Formula & System & Functional & Remark & Result \\
\hline
reaction Rh(C2H4)2(acac)* → Rh(C2H4)2* + acac* on Rh(111) precovered with 6.4 CH3 per nm² & 1.57 nm² cell, acac: acetylacetonate & RPBE//rev-vdW-DF2 & the barrier may be too high, as the path starts above the reactants' lowest state; the saddle is mainly another motion than the bond's breaking & saddle-point energy with respect to the gaseous reactant 4.29 eV \\
reaction Si3H8* → SiH3SiH2SiH2* + H* on Si-terminated IrSi(011) (axes b < a < c) precovered with 2.5 CH2CHCH2 per nm² & 1.57 nm² cell & RPBE//rev-vdW-DF2 & the saddle has no imaginary mode on a rigid slab; the layer rearranges into a higher form than its reference, and a lower one may exist; any barrier to entering the layer is left out; the saddle is mainly another motion than the bond's breaking & saddle-point energy with respect to the gaseous reactant 1.18 eV \\
transfer of one hydrogen atom from CH3OH* to the surface, leaving CH2OH*, on Ir(111) initially covered with 1.9 EtCp groups/nm² & 1.61 nm² cell & r²SCAN+rVV10//rev-vdW-DF2 & the same calculation in rev-vdW-DF2 missed its lab check on clean surfaces' barriers; any barrier to entering the layer is left out & saddle-point energy with respect to the gaseous reactant 0.01 eV \\
reaction CH3OH* → CH3* + OH* on Ru(10-15) precovered with 2.2 tmm per nm² & 1.35 nm² cell, tmm: trimethylenemethane & optB88-vdW//rev-vdW-DF2 & the same calculation in rev-vdW-DF2 missed its lab check on clean surfaces' barriers; the layer has a lower arrangement that the search missed; counts from the reactant's rearranged layer; the search may have missed a lower arrangement of the layer & saddle-point energy with respect to the gaseous reactant 0.58 eV; change in transition-state energy from the clean surface, with both energies relative to the gas 0.41 eV \\
the reaction AlH(CH3)2* → AlH(CH3)* + CH3* on Al/Ni-terminated NiAl(110) precovered with 3.0 (EtCp) per nm² & 1.64 nm² cell & r²SCAN+rVV10//rev-vdW-DF2 & the same calculation in rev-vdW-DF2 missed its lab check on clean surfaces' barriers; the saddle has no imaginary mode on a rigid slab; any barrier to entering the layer is left out & saddle-point energy with respect to the gaseous reactant -1.09 eV \\
reaction Ru(EtCp)2* → Ru(cyclo[C(CHCH3)CHCHCHCH])(EtCp)* + H* on Al-terminated RuAl(100) precovered with 2.5 CH3 per nm² & 1.61 nm² cell & optB88-vdW//rev-vdW-DF2 & the same calculation in rev-vdW-DF2 missed its lab check on clean surfaces' barriers; any barrier to entering the layer is left out & saddle-point energy with respect to the gaseous reactant 0.15 eV \\
reaction Si2H6* → SiH3SiH2* + H* on Ni/Si-terminated NiSi(111) with 1.9 dmap (1-dimethylamino-2-propoxide) per nm² preadsorbed & 1.54 nm² cell, dmap: 1-dimethylamino-2-propoxide & rev-vdW-DF2 & this method missed its lab check on clean surfaces' barriers; the layer has a lower arrangement that the search missed; the surface itself rearranges & saddle-point energy with respect to the gaseous reactant -0.41 eV \\
reaction AlH3(N(CH3)3)* → AlH3* + N(CH3)3* on Al-terminated Al3Ta(110) precovered with 15.1 F per nm² & 1.4 nm² cell & rev-vdW-DF2 & this method missed its lab check on clean surfaces' barriers; the layer has a lower arrangement that the search missed; the surface itself rearranges; counts from the reactant's rearranged layer; the top may be too high, as its layer is in a higher form than the reactant's; the search may have missed a lower arrangement of the layer; may include a further rebuilding of the surface; any barrier to entering the layer is left out; only an estimate, as no saddle converged & saddle-point energy with respect to the gaseous reactant -0.54 eV \\
the reaction RuCl4* → RuCl3* + Cl* on Ru/Si-terminated CsCl-type RuSi(110) precovered with 12.3 H per nm² & 0.97 nm² cell & RPBE//rev-vdW-DF2 & the saddle has no imaginary mode on a rigid slab; the layer rearranges into a higher form than its reference, and a lower one may exist; the top lies below the separated reactants or products & saddle-point energy with respect to the gaseous reactant -0.02 eV; change in transition-state energy from the clean surface, with both energies relative to the gas 1.99 eV \\
the reaction Al(CH3)2Cl* → Al(CH3)Cl* + CH3* on Al/Co-terminated CoAl(110) precovered with 6.6 CH3 per nm² & 0.91 nm² cell & rev-vdW-DF2 & this method missed its lab check on clean surfaces' barriers; the barrier may be too high, as the path starts above the reactants' lowest state; the saddle has no imaginary mode on a rigid slab & saddle-point energy with respect to the gaseous reactant 0.44 eV; change in transition-state energy from the clean surface, with both energies relative to the gas 1.77 eV \\
reaction Sc(MeCp)3* → Sc(cyclo[C(CH2)CHCHCHCH])(MeCp)2* + H* on Al/Sc-terminated Al3Sc(111) precovered with 10.3 Sc per nm² & 2.03 nm² cell & optB88-vdW//rev-vdW-DF2 & the same calculation in rev-vdW-DF2 missed its lab check on clean surfaces' barriers; the surface itself rearranges; only an estimate, as no saddle converged; a reactant or product has no intact minimum & saddle-point energy with respect to the gaseous reactant -3.63 eV \\
RhCl(CO)2(ads) → Rh(CO)2(ads) + Cl(ads) on Si-terminated RhSi(011), MnP structure with axes b < a < c, at an I precoverage of 7.6 nm⁻² & 1.58 nm² cell & RPBE//rev-vdW-DF2 & any barrier to entering the layer is left out; the saddle is mainly another motion than the bond's breaking & saddle-point energy with respect to the gaseous reactant 1.16 eV \\
AlI3* dissociation into AlI2* and I* on Al-terminated Al3Ti(110) with 17.9 preadsorbed Ti atoms per nm² & 1.4 nm² cell & r²SCAN+rVV10//rev-vdW-DF2 & the same calculation in rev-vdW-DF2 missed its lab check on clean surfaces' barriers; the surface itself rearranges; the program warned about an electronic state; the saddle is mainly another motion than the bond's breaking; further bonds break past the saddle & saddle-point energy with respect to the gaseous reactant -4.26 eV \\
the reaction SiH3N(CH3)2* → N(CH3)2* + SiH3* on Co/Si-terminated CoSi(100) precovered with 4.3 PF3 per nm² & 1.17 nm² cell & RPBE//rev-vdW-DF2 & only an estimate, as no saddle converged & saddle-point energy with respect to the gaseous reactant 3.22 eV; change in transition-state energy from the clean surface, with both energies relative to the gas 2.98 eV \\
reaction Mo(CH2CHCH2)Cp(CO)2* → MoCp(CO)2* + CH2CHCH2* on Mo(321) precovered with 10.8 NH per nm² & 1.67 nm² cell & optB88-vdW//rev-vdW-DF2 & the same calculation in rev-vdW-DF2 missed its lab check on clean surfaces' barriers; only an estimate, as no saddle converged & saddle-point energy with respect to the gaseous reactant 0.39 eV \\
reaction Ti(N(CH3)2)4* → Ti(N(CH3)2)3* + N(CH3)2* on Si-terminated C54-TiSi2(111) precovered with 5.5 I per nm² & 1.82 nm² cell & RPBE//rev-vdW-DF2 & the barrier may be too high, as the path starts above the reactants' lowest state; the layer rearranges into a higher form than its reference, and a lower one may exist; any barrier to entering the layer is left out & saddle-point energy with respect to the gaseous reactant 1.81 eV \\
SiH2Cl2* dissociation into SiH2Cl* and Cl* on the Si-terminated (112) surface of tetragonal WSi2 with 6.4 preadsorbed Br atoms per nm² & 1.24 nm² cell & optB88-vdW//rev-vdW-DF2 & the same calculation in rev-vdW-DF2 missed its lab check on clean surfaces' barriers; the layer has a lower arrangement that the search missed; the surface itself rearranges & saddle-point energy with respect to the gaseous reactant 1.53 eV; change in transition-state energy from the clean surface, with both energies relative to the gas 1.50 eV \\
reaction SiH3N(CH3)2* → N(CH3)2* + SiH3* on Ni-terminated δ-Ni2Si(100) (axes b < a < c) precovered with 2.9 CH2CHCH2 per nm² & 1.05 nm² cell & RPBE//rev-vdW-DF2 & the barrier may be too high, as the path starts above the reactants' lowest state; the layer rearranges into a higher form than its reference, and a lower one may exist & saddle-point energy with respect to the gaseous reactant 1.65 eV; change in transition-state energy from the clean surface, with both energies relative to the gas 1.74 eV \\
reaction AlCpI2* → AlCpI* + I* on Al/Rh-terminated RhAl(110) & - & r²SCAN+rVV10//rev-vdW-DF2 & the same calculation in rev-vdW-DF2 missed its lab check & saddle-point energy with respect to the gaseous reactant -3.28 eV \\
reaction Si3H8* → SiH3SiHSiH3* + H* on Si-terminated Mo3Si(110) precovered with 3.7 N(CH3)2 per nm² & 1.35 nm² cell & r²SCAN+rVV10//rev-vdW-DF2 & the same calculation in rev-vdW-DF2 missed its lab check on clean surfaces' barriers; the layer rearranges into a higher form than its reference, and a lower one may exist; the search may have missed a lower arrangement of the layer & saddle-point energy with respect to the gaseous reactant -1.72 eV; change in transition-state energy from the clean surface, with both energies relative to the gas 0.16 eV \\
reaction Al(CH3)2Cl* → Al(CH3)2* + Cl* on Al-terminated θ-CuAl2(001) precovered with 2.2 Me-amd per nm² & 1.83 nm² cell, Me-amd: N,N'-dimethylacetamidinate & optB88-vdW//rev-vdW-DF2 & the same calculation in rev-vdW-DF2 missed its lab check on clean surfaces' barriers; the layer has a lower arrangement that the search missed; counts from the reactant's rearranged layer; the top may be too high, as its layer is in a higher form than the reactant's & saddle-point energy with respect to the gaseous reactant -1.22 eV \\
reaction Pt(CH3)2(CO)2* → Pt(CH3)2(CO)* + CO* on Si-terminated PtSi(011) (axes b < a < c) precovered with 17.7 Pt per nm² & 1.58 nm² cell & RPBE//rev-vdW-DF2 & - & saddle-point energy with respect to the gaseous reactant -0.69 eV \\
reaction AlH3(N(CH3)3)* → AlH2(N(CH3)3)* + H* on Al/Ir-terminated IrAl(110) precovered with 2.9 PF3 per nm² & 1.02 nm² cell & rev-vdW-DF2 & this method missed its lab check on clean surfaces' barriers & saddle-point energy with respect to the gaseous reactant -3.10 eV; change in transition-state energy from the clean surface, with both energies relative to the gas 0.40 eV \\
the reaction Pt(MeCp)(CH3)3* → Pt(MeCp)(CH3)2* + CH3* on Pt(111) & - & RPBE//rev-vdW-DF2 & only an estimate, as no saddle converged & saddle-point energy with respect to the gaseous reactant 0.58 eV \\